DFT results

Q: What does DFT-r2SCAN give for a NiPdSi2(010) slab in Pmc2_1, no. 26 (top layer Pd, then Si)?
A: The scalar surface stress ½ Tr f (positive if tensile) is 2.3 N/m.

Q: What does r2SCAN+U give for a MnNbO4(100) slab in C2/m, no. 12 (top layer O, then Nb)?
A: The Mn magnetic moment (topmost sites, within atomic spheres) is 3.26 μB.

Q: What does DFT-HSE06 give for the Ga–Ge complex (Ga_Si–Ge_Si) in 4H-SiC?
A: The spin magnetic moment in the 0 charge state is 1 μB and the spin magnetic moment in the -1 charge state is 0 μB.

Task: estimate the DFT-r2SCAN result for a ThTi2O6(111) slab in C2/c, no. 15 (top layer O, then O and TiO2, from the bulk band edges).
Answer: ionization potential (IP) 7.25 eV

Q: What does r2SCAN with HSE06 band edges give for a Ga vacancy in ordered AgGaTe0.5S1.5 in C2, no. 5 (in the growth environment that most promotes this defect)?
A: The midgap formation energy is 2.28 eV.

Q: What does r2SCAN with HSE06 band edges give for Eu incorporated on the Ca sublattice in ordered Sr0.75Ca0.25HfO3 in Pm, no. 6 (in the growth environment that most promotes this defect) (remark: Its formation energy is below zero at every Fermi level, so either the crystal takes up this defect in bulk, or a competing phase that would limit it isn't listed)?
A: The midgap formation energy is -0.27 eV.

Task: estimate the DFT-HSE06 result for a MgZr2O5(001) slab in Cmcm, no. 63 (top layer a half-occupied layer of MgO, then O, from the bulk band edges).
Answer: ionization potential (IP) 7.12 eV

Task: estimate the r2SCAN+rVV10 result for a neutral Bi vacancy in Fr3Bi2Cl9 in P-3m1, no. 164 (Bi-rich conditions) (remark: ends as Cl on Bi's site beside a vacancy of Cl).
Answer: formation enthalpy 5.80 eV

Q: What does DFT-r2SCAN give for the (01-1) surface of Y4Hf3O12 in P-1 (ending in 2 O over O)?
A: The specific surface energy is 1.07 J m-2.

Task: estimate the DD-RSH-CAM result for Ru in an interstitial position in t-ZrO2 (remark: further charges may be stable).
Answer: FWHM at 300 K of the luminescence from electron capture by a centre of charge +3 0.66 eV

Task: estimate the r2SCAN+rVV10 result for MnS2 in R-3m.
Answer: layer exfoliation energy 19.2 meV Å⁻², exfoliation energy per atom 63 meV/atom, exfoliation energy from a more stable stacking 19.5 meV Å⁻² and depth of the monolayer valence band maximum below the vacuum level 5.99 eV

Q: What does DFT-HSE06 give for a S vacancy in ordered Cd0.2Zn0.8S in P3m1, no. 156 (Wyckoff position 1b at (1/3, 2/3, 0.77)) (remark: further charges may be stable)?
A: The (+2/0) defect level above the top of the valence band is 1.51 eV and the (+2/0) defect level below the bottom of the conduction band is 1.06 eV.

Task: estimate the DFT-r2SCAN result for the dilute limit of Pt doping in orthorhombic SrRuO3 (remark: it replaces Ru).
Answer: solution energy at the solubility limit 0.84 eV and solute misfit volume 2.1 Å³ per solute atom

Task: estimate the r2SCAN with HSE06 band edges result for N incorporated on the O sublattice in zincospiroffite (Zn2Te3O8) (8f position, fractional coordinates 0.24, 0.52, 0.46, synthesis conditions most favouring the defect).
Answer: midgap formation energy 2.71 eV

Q: What does DFT-HSE06 give for a BaCaV2O7(001) slab in Pnma, no. 62 (top layer O, then O and O, from the bulk band edges)?
A: The electron affinity (EA) is 3.64 eV.

Q: What does r2SCAN+rVV10 with HSE06 band edges give for Br incorporated on the Te sublattice in Ga2Te5 in I4/m, no. 87 (8h position, fractional coordinates 0.19, 0.33, 0) (remark: further charges may be stable)?
A: The ZPL for capture of a valence-band hole (initial charge state 0) is 1.24 eV, the relaxation energy E_rel (hole capture, initial charge 0) is 0.47 eV, the average phonon energy for hole capture in charge state 0 is 14 meV, the lower bound on the Huang–Rhys factor S for hole capture in charge state 0 is 33.5, the classical hole capture barrier (q = 0) is 0.31 eV and the Eem (radiative h⁺ capture, initial charge 0) is 0.77 eV.

Task: estimate the r2SCAN on a learned potential's paths result for Nb migration by the interstitial mechanism in Nb3Si2 in P4/mbm (path: the easiest).
Answer: Em 0.12 eV

Task: estimate the r2SCAN+rVV10 result for a dilute Cr solute in MoTe2 in P21/m (remark: it replaces Mo).
Answer: solution energy at the solubility limit 0.76 eV, solute misfit volume 1.3 Å³ per solute atom and magnetic moment of the solute atom 2.6 μB

Q: What does r2SCAN with HSE06 band edges give for Al incorporated on the Si sublattice in ordered CdSn0.5Si0.5P2 in I-4, no. 82?
A: The (+1/-1) defect level above the top of the valence band is 0.21 eV and the (+1/-1) defect level below the bottom of the conduction band is 1.75 eV.

Q: What does r2SCAN with HSE06 band edges give for Cr on Zn's site in Cd4ZnS5 in R3m (remark: further charges may be stable)?
A: The ZPL of the conduction-band-to-defect transition (initial charge state +1) is 1.26 eV, the lattice relaxation energy for electron capture by the +1 charge state is 0.47 eV, the mean phonon energy Eph for capture of an electron by the +1 charge state is 30 meV, the lower limit of the Huang-Rhys parameter for electron capture at q = +1 is 15.9, the classical barrier for electron capture by multiphonon emission at a center of charge +1 is 0.32 eV and the free-to-bound emission peak (radiative electron capture, initial q = +1) is 0.78 eV.

Q: What does r2SCAN with HSE06 band edges give for a Si vacancy in ZrSi2O6 in C2/c, no. 15 (in the growth environment that most promotes this defect) (remark: further charges may be stable)?
A: The charge-state +4 formation energy (EF at the VB maximum) is 2.97 eV, the charge-state +3 formation energy (EF at the VB maximum) is 2.36 eV, the charge-state +2 formation energy (EF at the VB maximum) is 3.01 eV, the charge-state +1 formation energy (EF at the VB maximum) is 4.53 eV, the charge-state 0 formation energy (EF at the VB maximum) is 7.03 eV and the charge-state -1 formation energy (EF at the VB maximum) is 9.85 eV.

Task: estimate the r2SCAN+U result for a Ba2MnB6O12(0001) slab in R-3, no. 148 (top layer Ba, then B3O6, from the bulk band edges).
Answer: ionization potential (IP) 3.96 eV

Task: estimate the RPA+ on HSE06's orbitals result for Ru diffusing interstitially in ordered In0.5Ga0.5As (ordered zinc-blende, 2+ charge state) (remark: At the highest saddle the closed shell isn't the lowest electronic state; If the spin changes on the way, to 2 unpaired electrons, the barrier in r2SCAN could be as low as 0.74 eV; If the spin changes on the way, to 2 unpaired electrons, the barrier in HSE06 could be as low as 0.81 eV; The program warned of gap_may_close).
Answer: migration barrier in the (0 0 1) plane 1.01 eV

Q: What does DFT-r2SCAN give for a GdFe4B(10-11) slab in P6/mmm, no. 191 (top layer Gd, then Fe and, on the other side, top layer Fe, then Fe and 2 Fe)?
A: The mean specific surface energy is 2.18 J m-2 and the mean direction-averaged surface stress (tensile positive) is 0.8 N/m.

Q: What does DD-RSH-CAM give for antisite P on the F sublattice in BaZnPF in P4/nmm, no. 129 (remark: further charges may be stable)?
A: The (0/-1) defect level above the top of the valence band is 1.22 eV and the (0/-1) defect level below the bottom of the conduction band is 0.52 eV.

Task: estimate the DFT-r2SCAN result for a Fe6Al2B(0001) slab in P-62m, no. 189 (top layer Fe3Al2, then Fe3B).
Answer: work function φ 4.14 eV

Q: What does r2SCAN with HSE06 band edges give for the Mg self-interstitial in magnesite (MgCO3) in R-3c, no. 167 (remark: further charges may be stable)?
A: The (+2/+1) defect level above the top of the valence band is 3.26 eV, the (+2/+1) defect level below the bottom of the conduction band is 3.91 eV, the (+1/0) defect level above the top of the valence band is 4.80 eV and the (+1/0) defect level below the bottom of the conduction band is 2.37 eV.

Q: What does r2SCAN+rVV10 give for an ordered CdGeAs1.5P0.5(110) slab in C2, no. 5 (top layer a half-occupied layer of As, then Cd, from the bulk band edges)?
A: The electron affinity (EA) is 4.07 eV.

Task: estimate the DD-RSH-CAM result for a Se vacancy in chalcopyrite CuGaSe2.
Answer: (+2/0) defect level above the top of the valence band 0.53 eV, (+2/0) defect level below the bottom of the conduction band 1.48 eV, (0/-1) defect level above the top of the valence band 1.62 eV, (0/-1) defect level below the bottom of the conduction band 0.39 eV, (-1/-2) defect level above the top of the valence band 1.73 eV and (-1/-2) defect level below the bottom of the conduction band 0.27 eV

Task: estimate the DFT-r2SCAN result for a neutral O vacancy in AgS2O6F2 in P21/c (site 4e at 0.15 0.12 0.91, O-rich).
Answer: formation enthalpy 1.89 eV

Q: What does r2SCAN+rVV10 give for CrTe2 in Cmce?
A: The monolayer work function is 5.52 eV, the monolayer total magnetic moment is 2.5 μB per formula unit, the monolayer thickness excluding van der Waals radii is 3.36 Å, the bulk layer spacing d is 6.31 Å and the shortest interlayer contact distance d_min is 3.73 Å.

Task: estimate the DFT-r2SCAN result for the (0001) surface of La3FeAl3Ge2 in P-62m (ending in Al3Ge2 over La3Fe).
Answer: work function φ 4.69 eV